First-principles data

Compound; Space group; Method; Result; experimental value
V2CrMn3; P4/mmm; r²SCAN; "ρλ product along the least favorable axis 15.5 ×10⁻¹⁶ Ω m²; transport spin polarization 95 %"; -
Mg2Pt5Au; Pbam; r²SCAN; E_form -0.6 eV atom⁻¹; -
C8H7IO; Cc; r2SCAN+rVV10; valence-band separation Ev1 − Ev2 0.00 eV; -
K2Ni(C4O2S2)2·2H2O; P21/c; r2SCAN+rVV10; calculated band gap Eg 1.3 eV; -
Ti2Se3; R-3c; r²SCAN; "rigidity modulus 46.2 GPa; Young's modulus 117 GPa; Poisson's coefficient ν 0.27; density 5.27 g/cm^3; bulk modulus (K) 83.5 GPa; universal elastic anisotropy (AU) 0.38"; -
Mg6IrZn5; P2/m; r²SCAN; calculated band gap Eg 0.0 eV; -
AgIn2Ga; P4/mmm; r²SCAN; "hyperbolic window width 0.00 eV; average interband ε₂ between 800 and 2500 nm 68"; -
Hf4Ir3Cu; I4/mmm; r²SCAN; "interband part of Im ε(ω) at a photon energy of 3 eV 8.2; interband part of Im ε(ω) at a photon energy of 5 eV 15"; -
La2PdPt3Al2; P3m1; r²SCAN; "5d-projected electron count per Pt site in the occupied bands 9.0; centre of gravity of the occupied Pt 5d states with respect to the Fermi energy -3.62 eV; 3p-projected electron count per Al site in the occupied bands 2.1; centre of gravity of the occupied Al 3p states with respect to the Fermi energy -3.42 eV"; -
Mg4Pt2InSi; P-6m2; r²SCAN; "platinum 5d density of states at the Fermi energy per eV per platinum atom 0.10; indium 5s density of states at the Fermi energy per eV per indium atom 0.043; indium 5p density of states at the Fermi energy per eV per indium atom 0.33; silicon 3p density of states at the Fermi energy per eV per silicon atom 0.26"; -
Sc3Rh2Sn; P4/mmm; r²SCAN; E_form -0.9 eV atom⁻¹; -
Cs2ThBr6; Fm-3m; HSE; "calculated Eg (direct) 5.25 eV; calculated band-gap energy (incl. SOC) 5.09 eV; calculated smallest same-k valence-to-conduction gap with SOC 5.09 eV"; -
CsPdH2; Cmcm; r²SCAN; "single-crystal elastic constant C44 2.0 GPa; single-crystal elastic constant C55 1.3 GPa; single-crystal elastic constant C66 3.1 GPa"; -
LaPdAs; P63/mmc; r²SCAN; "CIELAB lightness 74; CIELAB red-green coordinate a* 2; b* value 9; C* (CIELAB color) 10"; -
transjordanite (dinickel phosphide); -; r²SCAN; "rigidity modulus 42.5 GPa; Young's modulus 119 GPa; Poisson's coefficient ν 0.40; density 7.54 g/cm^3; bulk modulus (K) 208 GPa; universal elastic anisotropy (AU) 0.24"; density 7.33 g/cm³ (300 K)
Rb4SnO3; Cc; r2SCAN+rVV10; "average QTAIM atomic volume of Rb 27.6 Å^3; average QTAIM atomic volume of Sn 32.8 Å^3; average QTAIM atomic volume of O 18.6 Å^3"; -